Computed values

Compound & Symmetry & System & Method & Remark & Result \\
\hline
N7 Sc4 Y3 & C2/m & biaxially strained by -3.6% in the (001) plane, cell otherwise fixed & DFT (PBE) & doubtful & energy relative to the unstrained cell 51.76 meV/atom \\
ordered Sn$_{0.5}$Ge$_{0.5}$O & Cmc2$_{1}$ & - & rev-vdW-DF2 & - & mean electron mass 0.45 electron masses \\